formula	space group	system	functional	remark	result
CdSiSb2	-	(110) film, about 9 Å thick (on the ordered crystal's own axes), with P for the outermost Sb	HSE	-	conduction band minimum below the vacuum level 4.28 eV
MoPt4W	C2/m	-	GGA-PBEsol	-	density of states within about 0.4 eV of the Fermi energy 0.542 states/eV per atom; formation energy referenced to the Immm phases of WPt2 and MoPt2 -1.965 meV atom⁻¹
Ge4La2Ni3Pt	P-4m2	-	HISS	-	theoretical band-gap energy 0.00 eV
Ti4Ru3Cu	Pmmm	Ta substituting for Ti (next to 4 Cu and 4 Ru), 1 in 16	rev-vdW-DF2	-	density of states within about 0.4 eV of the Fermi energy 0.580 states/eV per atom
PdPt3Ti4	Fmm2	-	mBEEF	doubtful: it includes the strain energy of another functional's geometry	formation energy referenced to the Pmma phases of TiPt and TiPd -7.270 meV atom⁻¹
Mo2NbS2Se4	Cm	2D sheet, 1 layer	HSE06+D3(BJ)	-	theoretical band-gap energy 0.00 eV
BaS4SrTl4	P2/m	-	LDA	doubtful	conduction-band effective mass 0.30 m₀
Fe2Pt3V	P4/mmm	-	r²SCAN	-	theoretical band-gap energy 0.00 eV